Simulation summary

Task: estimate the SevenNet-0 (machine-learned potential) result for ordered Cd0.875Hg0.125S (Cm, No. 8).
Answer: B0 51 GPa